Computed values

At the LAK on r2SCAN geometries level, a Zn atom (bonded to 5 O; 2.84 Å from the defect) at interstitial H (charge -1; as H on metal; nearest metals Zn at 1.6 Å, Ga at 2.0 Å, Zn at 2.2 Å, Zn at 2.8 Å and Ga at 2.9 Å) in amorphous InGaZnO4 (cooled at 3 K/ps) (remark: such values missed their lab check; a learned potential made the glass; usually not the lowest form at this charge) shows a ⁶⁷Zn quadrupole coupling C_Q (eQV_zz/h) of 17.4 MHz.